Sr4Mg5La in No. 123, (110) facet, film thickness 5.7 Å | HSE12s | mean density of states in a window of roughly ±0.2 eV centred on EF 0.845 states/eV per atom
Pd2NiSn4 in No. 166, (10-11) facet, film thickness 7.2 Å | r²SCAN | average distance from each atom to its closest neighbor 2.637 angstrom | film thickness measured between the outermost atomic centers 5.788 angstrom | shortest interatomic distance d_min 2.540 angstrom
Au6Ag2Ge in No. 65 | HSE (remark: doubtful: it includes the strain energy of another functional's geometry) | formation enthalpy 0.04 eV atom⁻¹
Na2PtSe2 in Cmc21, (100) surface, 3.7 Å film | r²SCAN-L | E_vac − E_VBM 4.10 eV
YGaN2 in No. 152 | HSE | density ρ 5.665 g/cc | average distance from each atom to its closest neighbor 2.002 angstrom | lattice parameter a 5.458 angstrom | c-axis length 6.361 angstrom | average distance between Y and its 4 nearest neighbours 2.318 angstrom
CrRh2 in No. 63 | MACE-MPA-0 (machine-learned potential) | formation enthalpy -0.08 eV atom⁻¹
TiAu2 in I4/mmm | GGA-PBEsol | net μ_spin per cell 2.569 μB | largest local magnetic moment (spin contribution) 0.240 μB
Ti5Ni7 in No. 164, Cu(Ni) center (12-fold site), site fraction 1/21 | HSE (remark: doubtful: it includes the strain energy of another functional's geometry) | substitutional energy 0.61 eV
MoIr in No. 123, (110) facet, film thickness 9.7 Å | SCAN+rVV10 | WF 4.79 eV
Sr2Ag4SbAs3 in C222, Ge substituting for As (8-fold site), 1 in 9 | HSE | mean density of states in a window of roughly ±0.4 eV centred on EF 0.212 states/eV per atom
cubic Laves phase NbCr2, Au(Nb) center, site fraction 1/8 | r²SCAN | lattice parameter a 6.896 angstrom | average bond length at the dopant site (16 nearest neighbors) 2.875 angstrom | relative change in volume per atom -0.776 %
MgTiAu4 in No. 123, (110) facet, film thickness 7.2 Å | HSE12s | WF 4.47 eV
TiSn3S5Se3 in No. 6 | PET-OMat-S+D3(BJ) (machine-learned potential) | formation enthalpy -0.65 eV atom⁻¹
antifluorite Li6CoO4, As(O) center, site fraction 1/16 | DD-RSH-CAM | calculated energy gap between occupied and unoccupied states 2.437 eV | net μ_spin per cell 13 μB | largest local magnetic moment (spin contribution) 2.732 μB
BaN3Cl in No. 11, (010) facet, film thickness 8.9 Å | HISS | calculated minimum direct band gap 5.953 eV
MgZr3N in No. 221, As(N) center, site fraction 1/8 | vdW-DF3-opt2 | mean density of states in a window of roughly ±0.4 eV centred on EF 0.634 states/eV per atom
HgZn3Se4 in No. 156 | GGA-PBEsol | formation enthalpy -0.53 eV atom⁻¹
antiperovskite Ca3GeN | GGA-PBEsol | mean density of states in a window of roughly ±0.4 eV centred on EF 0.673 states/eV per atom
BaCa4Mg in No. 123, Sn(Mg) center, site fraction 1/4 | MACE-MPA-0 (machine-learned potential) | substitutional energy -1.34 eV
Sr2PdAuIn4 in No. 38, Pt(Pd) center, site fraction 1/4 | SCAN+rVV10 | mean density of states in a window of roughly ±0.4 eV centred on EF 0.382 states/eV per atom
Cs2InCrI2Cl4 in No. 139 | r²SCAN (remark: doubtful) | electron effective mass m* 0.22 m₀
NaYP2O7 in P21, Li substituting for Na, 1 in 4 | MACE-MPA-0 (machine-learned potential) | substitutional energy 0.02 eV
Sr2CaI6 in No. 12, 2D form, 1 monolayer | DFT-LDA (remark: doubtful: it includes the strain energy of another functional's geometry) | formation enthalpy -1.99 eV atom⁻¹
W6PCl17 in No. 44 | HSE06+D3(BJ) (remark: doubtful: a missing or small moment may come from starting with too little spin, or none) | calculated largest energy gap near the Fermi level 0.484 eV | calculated energy gap between occupied and unoccupied states 0.360 eV